TPSSh predicts that SnPb3Se2Te2 (space group Imm2) (remark: doubtful: it includes the strain energy of another functional's geometry) has a ΔE$_{mix}$ vs. I41/amd Pb$_{2}$SeTe and I41/amd Sn$_{2}$SeTe of 3.743 meV atom⁻¹.